First-principles data

Task: estimate the PBE result for a thin film exposing the (100) face of indium antimonide (InSb) (about 12 Å thick, with As for the outermost Sb).
Answer: density of states within about 0.2 eV of the Fermi level 0.445 states/eV per atom

Q: What does PBE give for a (100) film of PdNiGeSi (about 8 Å thick (on the ordered crystal's own axes), with Pt for the outermost Ge)?
A: The density of states within about 0.2 eV of the Fermi level is 0.532 states/eV per atom.

Task: estimate the PBEsol result for TaNb3C4 (11-20) (space group R-3m, No. 166) (4.7 Å film).
Answer: density of states within about 0.2 eV of the Fermi level 0.590 states/eV per atom

Task: estimate the revPBE result for the (10-10) surface of hcp Hf (space group P63/mmc) (5.5 Å film).
Answer: density of states within about 0.2 eV of the Fermi level 1.461 states/eV per atom

Task: estimate the PBE result for Pd3Fe (space group Pmmn).
Answer: density of states within about 0.2 eV of the Fermi level 0.631 states/eV per atom, spin polarisation near the Fermi level -46.71 % and largest spin moment on one atom 3.339 μB
In experiments on Pd3Fe (Cu3Au (L1_2) type, ordered, Pm-3m), the ordered moment is 3 μB (for Fe, extrapolated to 0 K, neutron diffraction and magnetization).

Q: What does LDA give for γ-TiCu (1 1 0) (space group P4/nmm, No. 129) (6.6 Å film)?
A: The density of states within about 0.2 eV of the Fermi level is 1.029 states/eV per atom.

Task: estimate the PBE result for Nb2Cr2CN (1 1 0) (space group P4mm, No. 99) (4.3 Å film) (remark: doubtful).
Answer: density of states within about 0.2 eV of the Fermi level 0.594 states/eV per atom

Task: estimate the LDA (VWN)+SOC result for the (0001) surface of hcp Ru (space group P63/mmc) (4.3 Å film).
Answer: density of states within about 0.2 eV of the Fermi level 1.315 states/eV per atom